Simulation summary

formula  space group  method  result
CaSc₅Ag₆  Immm, orthorhombic  DFT-r2SCAN  reflectance at 450 nm 38 %; reflectance at 550 nm 38 %; reflectance at 633 nm 47 %; reflectance at 650 nm 49 %
ordered LaIn₀.₅Ga₂Al₁.₅  P4̄m2, tetragonal  DFT-r2SCAN  hyperbolic window width 0.00 eV; mean imaginary part of the interband dielectric function from 800 to 2500 nm 53